Simulation summary

AlMo3 in Pm-3n, dissolved Y, chemical potentials bounded by the elemental phases or spontaneous vacancy formation, competing compounds not considered | optB86b-vdW on r2SCAN geometries (remark: the same calculation in r2SCAN missed its lab check) | activation energy for Mo-vacancy-mediated diffusion at equilibrium under Mo-rich conditions, referenced to the most stable site 6.02 eV | Al-rich equilibrium activation enthalpy of diffusion via V_Mo, with its most stable site as the zero of energy 5.72 eV
MoC in P-6m2, dissolved Pt, rich limits set by the pure elements or spontaneous vacancies, ignoring other compounds | r2SCAN (remark: this method missed its lab check) | activation energy for Mo-vacancy-mediated diffusion at equilibrium under Mo-rich conditions, referenced to the most stable site 8.52 eV | C-rich equilibrium activation enthalpy of diffusion via V_Mo, with its most stable site as the zero of energy 8.10 eV